First-principles data

formula, case, method, remark, initial-state O 1s binding-energy shift (relative to its element's mean in the defect-free film) [eV], initial-state O 1s binding-energy shift (relative to the same atom without the defect) [eV]
am-InGaZnO4, "O atom (bonded to 3 In and 1 Zn; 3.40 Å from the defect) at interstitial H (charge -1; as a hydroxyl; nearest metals In at 2.5 Å, Ga at 2.6 Å, Ga at 2.7 Å, In at 2.8 Å and Ga at 2.9 Å)", r²SCAN, "not checked against measurements; a learned potential made the glass; metals trap two of the electrons, and in HSE06 such forms are almost never as stable as charge +1; without the cell's charged background, about 0.2 eV higher per unit of positive charge; with the core hole its sign may differ", 0.48, 0.29